ωB97X-D3(BJ) gives gaseous Pt(C2H5)(CH3)2I a molecular dipole moment of 4.68 D.
scalar-relativistic r2SCAN predicts that the N + Y system (two neutral atoms in free space) (lowest electronic state found, positive when Y carries the partial positive charge) has a μ at 0.45 Å separation of 0.47 D, a μ at 0.5 Å separation of 0.39 D, a μ at 0.6 Å separation of 0.03 D, a μ at 0.7 Å separation of 0.06 D, a μ at 0.8 Å separation of 0.96 D and a μ at 0.9 Å separation of 1.91 D.
ωB97M-V without VV10//ωB97X-D3(BJ) predicts that gaseous RuCl (name: ruthenium monochloride) has a molecular dipole moment of 5.27 D.
scalar-relativistic r2SCAN gives the Br + Rh system (two neutral atoms in free space) (lowest electronic state found, positive when Rh carries the partial positive charge) a μ at 0.9 Å separation of 0.46 D, a μ at 1 Å separation of 1.10 D, a μ at 1.1 Å separation of -0.02 D, a μ at 1.2 Å separation of -0.07 D, a μ at 1.3 Å separation of 0.42 D and a μ at 1.4 Å separation of 0.71 D.
scalar-relativistic r2SCAN gives the Zn + Lu system (two neutral atoms in free space) (lowest electronic state found, positive when Lu carries the partial positive charge) a μ at 0.8 Å separation of 4.42 D, a μ at 0.9 Å separation of 4.49 D, a μ at 1 Å separation of 4.74 D, a μ at 1.1 Å separation of 5.00 D, a μ at 1.2 Å separation of 2.53 D and a μ at 1.3 Å separation of 2.62 D.
scalar-relativistic r2SCAN gives an isolated pair of neutral Nb and Os atoms (lowest electronic state found, positive if the Os end is positive) a μ at 0.35 Å separation of -0.78 D, a μ at 0.4 Å separation of -2.29 D, a μ at 0.45 Å separation of -3.40 D, a μ at 0.5 Å separation of -1.03 D, a μ at 0.6 Å separation of -3.97 D and a μ at 0.7 Å separation of -5.03 D.
scalar-relativistic r2SCAN gives an isolated pair of neutral N and Cr atoms (lowest electronic state found, positive if the Cr end is positive) a μ at 0.8 Å separation of -2.89 D, a μ at 0.9 Å separation of -2.26 D, a μ at 1 Å separation of -1.35 D, a μ at 1.1 Å separation of -0.32 D, a μ at 1.2 Å separation of 0.68 D and a μ at 1.3 Å separation of 1.57 D.
scalar-relativistic r2SCAN predicts that the Ar + Zr system (two neutral atoms in free space) (lowest electronic state found, positive when Zr carries the partial positive charge) has a μ at 0.25 Å separation of 1.86 D, a μ at 0.3 Å separation of 1.71 D, a μ at 0.35 Å separation of 0.99 D, a μ at 0.4 Å separation of -1.37 D, a μ at 0.45 Å separation of -1.53 D and a μ at 0.5 Å separation of -1.52 D.